We ran r2SCAN+DMFT at 600 K with a fixed double counting on HfTa3Fe5Sb4 in R3m, rhombohedral (double counting: fixed, bands: r2scan, kelvin: 600) and found that its sensitivity of the electrical resistivity to a factor-of-ten decrease in the assumed scattering rate is 20 % and its κ_el (DMFT, PM phase, T = 600 K) is 0.5 W/m-K.

We ran r2SCAN+DMFT at 600 K with a fixed double counting on Co5Ir in P-62m, hexagonal and found that its sensitivity of the electrical resistivity to a factor-of-ten decrease in the assumed scattering rate is 40 %, its DMFT power factor in the paramagnetic state at 600 K is 0.1 μW/(cm K²) and its κ_el (DMFT, PM phase, T = 600 K) is 35.0 W/m-K.

We ran r2SCAN+DMFT at 600 K with a fixed double counting on Na4Ca4Mn8Sn3Sb5 in P4mm, tetragonal (double counting: fixed, bands: r2scan, kelvin: 600) and found that its sensitivity of the electrical resistivity to a factor-of-ten decrease in the assumed scattering rate is 6 %, its DMFT power factor in the paramagnetic state at 600 K is 0.7 μW/(cm K²) and its κ_el (DMFT, PM phase, T = 600 K) is 1.4 W/m-K.

We ran PBEsol+DMFT at 600 K with a fixed double counting on V7Fe17Ga8 in I4mm, tetragonal (double counting: fixed, bands: pbesol, kelvin: 600) and found that its sensitivity of the electrical resistivity to a factor-of-ten decrease in the assumed scattering rate is 44 % and its κ_el (DMFT, PM phase, T = 600 K) is 6.2 W/m-K.

When Cr2Mn3As3 in I4/mmm, tetragonal (double counting: fixed, bands: r2scan, kelvin: 600) is calculated with r2SCAN+DMFT at 600 K with a fixed double counting, the sensitivity of the electrical resistivity to a factor-of-ten decrease in the assumed scattering rate is 2 %, the DMFT power factor in the paramagnetic state at 600 K is 0.5 μW/(cm K²) and the κ_el (DMFT, PM phase, T = 600 K) is 6.0 W/m-K.

We ran r2SCAN+DMFT at 600 K with a fixed double counting on L21 Co2TaAl (double counting: fixed, bands: r2scan, kelvin: 600) and found that its sensitivity of the electrical resistivity to a factor-of-ten decrease in the assumed scattering rate is 41 %.

We ran r2SCAN+DMFT at 600 K on vanadium monoxide in R-3, rhombohedral (double counting: following, bands: r2scan, kelvin: 600) and found that its sensitivity of the electrical resistivity to a factor-of-ten decrease in the assumed scattering rate is 23 % and its κ_el (DMFT, PM phase, T = 600 K) is 3.8 W/m-K.

We ran r2SCAN+DMFT at 600 K with a fixed double counting on Fe3Ag3Zn2 in P4/mmm, tetragonal (double counting: fixed, bands: r2scan, kelvin: 600) and found that its sensitivity of the electrical resistivity to a factor-of-ten decrease in the assumed scattering rate is 25 %, its DMFT power factor in the paramagnetic state at 600 K is 0.0 μW/(cm K²) and its κ_e (DMFT, 600 K) is 17.3 W/m-K.